First-principles data

Task: estimate the r²SCAN result for Pd2Pt6Cu in P-6m2.
Answer: mean Bader charge (Pd) 0.09 e, mean Bader charge (Pt) -0.09 e and mean Bader charge (Cu) 0.36 e

Task: estimate the r2SCAN+rVV10 result for Fr3Br2F in Cmcm.
Answer: mean Bader charge (Fr) 0.86 e, mean Bader charge (Br) -0.84 e and mean Bader charge (F) -0.90 e

Task: estimate the r²SCAN result for LaNb6Sn5 in R-3m.
Answer: mean Bader charge (La) 1.36 e, mean Bader charge (Nb) 0.46 e and mean Bader charge (Sn) -0.82 e

Task: estimate the r²SCAN result for orthorhombic Al₉Mg₂Sr₃ in Immm, No. 71.
Answer: mean Bader charge (Sr) 1.27 e, mean Bader charge (Mg) 1.43 e and mean Bader charge (Al) -0.74 e

Q: What does r²SCAN give for orthorhombic RuNiCoW in Pmmm, No. 47?
A: The mean Bader charge (W) is 0.79 e, the mean Bader charge (Co) is -0.03 e, the mean Bader charge (Ni) is -0.28 e and the mean Bader charge (Ru) is -0.49 e.

Q: What does r2SCAN+rVV10 give for monoclinic BiGaSr₂As in P2₁/m, No. 11?
A: The mean Bader charge (Sr) is 1.40 e, the mean Bader charge (Ga) is -0.21 e, the mean Bader charge (Bi) is -1.03 e and the mean Bader charge (As) is -1.56 e.

Q: What does r²SCAN give for Ta2Nb4Au3C3 in C2/c?
A: The mean Bader charge (Ta) is 1.59 e, the mean Bader charge (Nb) is 1.47 e, the mean Bader charge (Au) is -1.05 e and the mean Bader charge (C) is -1.97 e.

Task: estimate the r2SCAN+rVV10 result for BiIn2GaS6 in P21/m.
Answer: mean Bader charge (Bi) 1.36 e, mean Bader charge (In) 1.45 e, mean Bader charge (Ga) 1.32 e and mean Bader charge (S) -0.93 e

Q: What does r²SCAN give for Ba2Mg12Al7 in P-3?
A: The mean Bader charge (Ba) is 1.14 e, the mean Bader charge (Mg) is 1.34 e and the mean Bader charge (Al) is -2.63 e.

Task: estimate the r²SCAN result for Hf4RhZn in P4/mmm.
Answer: mean Bader charge (Hf) 0.69 e, mean Bader charge (Rh) -1.68 e and mean Bader charge (Zn) -1.09 e

Task: estimate the r²SCAN result for orthorhombic SnAg₄Mg₂ in Immm, No. 71.
Answer: mean Bader charge (Mg) 1.53 e, mean Bader charge (Ag) -0.57 e and mean Bader charge (Sn) -0.79 e

Q: What does r²SCAN give for triclinic ZnCu₄Ni₇ in P-1, No. 2?
A: The mean Bader charge (Ni) is -0.05 e, the mean Bader charge (Cu) is 0.02 e and the mean Bader charge (Zn) is 0.29 e.